DFT results

1. tetragonal Ag3Hg2In3Te8 (space group P-4), pair: Ag Hg: PET-MAD, in a cluster expansion on structures that the potential relaxed and DFT didn't (remark: or higher) temperature at which the structure becomes fully disordered in a cluster expansion trained on machine-learning potential energies 4000 K